[HSE06] CsAuS2O8 (P-1): calculated smallest direct gap = 3.714 eV
[optB86b-vdW] molybdenum chromium nitride Mo₅CrN₆ (C2/m, #12): density of states within about 0.4 eV of the Fermi level = 0.570 states/eV per atom, spin polarisation near the Fermi level = 11.06 %, largest spin moment on one atom = 2.649 μB
[LDA+U] SrBiFeTiO₆ (R3, #146) (remark: not the ground state): net moment = 0.50 μB/atom
[r2SCAN+rVV10] C₁₁H₂₄Cl₆In₂Te₂ (P1̄, #2): mean electron mass = 1.68 m_e
[PBEsol] FePd₄Ni₄ intermetallic (C2/m, #12), -1% biaxial strain in the (100) plane: net moment = 0.77 μB/atom
[r2SCAN+D3(BJ)] CuNCO (P2₁/m, #11), +0.75% biaxial strain in the (001) plane (remark: doubtful): hole mass (harmonic mean over directions) = 1.593 m_e
[PBEsol] Ti4AgAl5 (P4/mmm): reflectance at 589 nm = 52.93 %, refractive index at 589 nm = 3.312, extinction coefficient at 589 nm = 3.091, refractive index at 193 nm = 1.328, extinction coefficient at 193 nm = 2.653
[HISS] Au₇AgCuSn₃ intermetallic (Imm2, #44), -1.2% uniaxial strain along [010]: calculated band gap = 0.00 eV
[AM05] Mg₃HfTi₂Ag₆ intermetallic (Cmmm, #65): net moment = 0.14 μB/atom
[r²SCAN] AlBAs₂ (R3m, #160): shear modulus (Hill average) = 63.18 GPa, Young's modulus (Hill average) = 154.8 GPa, elastic constant C11 = 176.5 GPa, elastic constant C12 = 43.54 GPa, elastic constant C13 = 43.84 GPa
[PET-MAD-S 1.6 (machine-learned potential)] Hf6GeAs2 (P-62m), P-62m order with 50% unlike pairs: volume = 19.1 Å³/atom
[PBEsol+DMFT] NiAlSn intermetallic (I4mm, #107): largest lasting moment of a d shell in the paramagnet = 0.019 μB, largest instantaneous moment of a d shell = 0.928 μB, mass enhancement of the quasiparticles = 1.100